Computed values

| compound | symmetry | case | method | remark | electronic density of states near the Fermi level (within about 0.4 eV) [states/eV per atom] |
|---|---|---|---|---|---|
| PtNiSi$_{2}$ | Pmc2$_{1}$ | under biaxial strain of +2.4% in the (010) plane | SCAN | doubtful: the average over energy may be far from the value at the Fermi level itself, and can even change the other way | 0.262 |
| ScTaGa$_{2}$ | Pmn2$_{1}$ | - | PBE | - | 0.548 |